crystal & system & theory & remark & result \\
\hline
a Ga vacancy with added H near the interface of amorphous SiO2 on amorphous InGaZnO4 (model 2) & 2.4 Å into the amorphous InGaZnO4 from interface 1 & DFT-HSE06 & one site in one model; the defect moves or rebonds away from this site & total spin moment in charge state +1 1 μB; shortest bond length of the H atom, to O, charge state +1 0.991 Å; IAO atomic charge of H for the defect in charge state +1 0.38 e; maximum on-site spin moment from Hirshfeld partitioning, on O, charge state +1 0.49 μB \\
an O vacancy with added NH near the interface of amorphous Al2O3 on amorphous InGaZnO4 & 6.4 Å into the amorphous InGaZnO4 from interface 1 & DFT-HSE06 & one site in one model; the passivant doesn't stay bonded at the defect & total spin moment in charge state +2 0.00 μB \\
interstitial C near the interface of SiO2 on the polar faces of 4H-SiC & 2.1 Å into the amorphous SiO2 from interface 1, the Si face, (0001), of 4H-SiC against SiO2, bonded to 1 O at charge +2, bonded to 1 H + 1 O + 1 Si at charge -1 & DFT-HSE06 & one site in one model; the defect moves or rebonds away from this site & total spin moment in charge state -1 1 μB; shortest bond length of the C atom, to H, charge state -1 1.088 Å; IAO atomic charge of C for the defect in charge state -1 -0.37 e; maximum on-site spin moment from Hirshfeld partitioning, on C, charge state -1 0.50 μB \\
Si_W point defect in suspended monolayer WSi$_2$N$_4$ & - & DFT-HSE06 & such sites, shapes and spins missed their lab check & N_↑ − N_↓ (q = +1) 1 μB; N_↑ − N_↓ (q = -1) 1 μB; N_↑ − N_↓ (q = -2) 0.0 μB \\
an adatom of F on free-standing monolayer h-BN & - & DFT-HSE06 & such sites, shapes and spins missed their lab check & N_↑ − N_↓ (q = -1) 0.0 μB; shortest F–B bond length, charge state -1 1.44 Å; net atomic charge of F from Bader analysis, charge state -1 -0.88 e \\
singly coordinated O bonded to one Al near the a-Al$_2$O$_3$/monolayer MoS$_2$ interface & a-Al$_2$O$_3$ side of interface 2, d = 0.3 Å & HSE06+D3(BJ) & one site in one model & total spin moment in charge state +1 0.00 μB; shortest bond length of the O atom, to S, charge state +1 1.533 Å; IAO atomic charge of O for the defect in charge state +1 -0.80 e \\
Br_Se in free-standing monolayer 2H-WSe$_2$ & - & DFT-HSE06 & such sites, shapes and spins missed their lab check & N_↑ − N_↓ (q = +1) 0.0 μB; shortest Br–W bond length, charge state +1 2.58 Å; net atomic charge of Br from Bader analysis, charge state +1 -0.43 e; N_↑ − N_↓ (q = 0) 1 μB; shortest Br–W bond length, charge state 0 2.62 Å; net atomic charge of Br from Bader analysis, charge state 0 -0.47 e \\
extra H atom at an interstitial site near the amorphous HfO$_2$/amorphous InGa$_3$Zn$_2$O$_8$ interface & amorphous InGa$_3$Zn$_2$O$_8$ layer, 3.3 Å away from interface 2, bonded to 1 oxygen atom(s) when the charge is +1 and 1 when it is -1 & DFT-HSE06 & one site in one model; the H stays a proton, with its electrons on the stack's own atoms; a charge may be bound only by the small cell & total spin moment in charge state 0 1 μB; shortest bond length of the H atom, to O, charge state 0 0.975 Å; IAO atomic charge of H for the defect in charge state 0 0.37 e; maximum on-site spin moment from Hirshfeld partitioning, on Zn, charge state 0 0.20 μB \\
one F atom on free-standing graphene with a single C vacancy & at the transition state for passing through & r2SCAN+rVV10 & - & net spin magnetisation 1 μB \\
one N atom on free-standing pristine monolayer 1H-WS2 & where it lands & HSE06-D3(BJ) on r2SCAN+rVV10 geometries & - & net spin magnetisation 1 μB; calculated zone-center energy gap in a periodic sheet of 81 atoms 1.50 eV \\
extra H atom at an interstitial site near the amorphous HfO$_2$/amorphous In$_3$GaZn$_2$O$_8$ interface & distance to interface 2 = 2.9 Å, in a-HfO$_2$, CN(O) = 1 at q = +1, CN(Hf) = 2 and CN(Zn) = 1 at q = -1 & DFT-HSE06 & one site in one model & total spin moment in charge state +1 0.00 μB; shortest bond length of the H atom, to O, charge state +1 0.981 Å; IAO atomic charge of H for the defect in charge state +1 0.38 e \\
single bromine atom on an unsupported h-BN monolayer missing one nitrogen atom & saddle-point configuration for permeation, upper denotes one of the optimized defect's two different faces & rev-vdW-DF2 on r2SCAN+rVV10 geometries & - & net spin magnetisation 0.00 μB; size of the largest atomic moment that opposes the main one (in its PAW sphere) 0.33 μB; size of the largest atomic moment (in its PAW sphere) 0.33 μB \\
adsorbed Ti atom on suspended single-layer penta-PdSe$_2$ & - & DFT-HSE06 & such sites, shapes and spins missed their lab check & N_↑ − N_↓ (q = +1) 1 μB; shortest Ti–Se bond length, charge state +1 2.38 Å; net atomic charge of Ti from Bader analysis, charge state +1 1.56 e; shortest Ti–Se bond length, charge state 0 2.30 Å; net atomic charge of Ti from Bader analysis, charge state 0 1.64 e; N_↑ − N_↓ (q = -1) 1 μB \\
an extra K atom in amorphous SiOₓ with x = 1.5 & charge +1, mean over cells & DFT-r2SCAN & the glass is a bond-switching model & total spin magnetic moment at the top of the migration barrier 0 μB; distance from K to its nearest atom at the transition state of migration 2.45 Å; glass strain energy at the top of the migration barrier 0.69 eV \\
interstitial H in the near-interface region of the Al$_2$O$_3$/GaN(0001) system & N-face (000-1) GaN/Al$_2$O$_3$ interface 2, 3.5 Å on the GaN side, bonded to 1 N in charge state +1, to 3 Ga in charge state -1 & DFT-HSE06 & one site in one model; its depth differs with its charge & total spin moment in charge state -1 0.00 μB; shortest bond length of the H atom, to Ga, charge state -1 1.764 Å; IAO atomic charge of H for the defect in charge state -1 -0.23 e \\
interstitial H near the interface of amorphous Al2O3 on amorphous InGaZn4O7 & 2.1 Å into the amorphous InGaZn4O7 from interface 2, bonded to 1 O at charge +1, bonded to 1 O at charge -1 & DFT-HSE06 & one site in one model; the H stays a proton, with its electrons on the stack's own atoms; its depth differs with its charge & total spin moment in charge state -1 0.00 μB; shortest bond length of the H atom, to O, charge state -1 0.989 Å; IAO atomic charge of H for the defect in charge state -1 0.34 e \\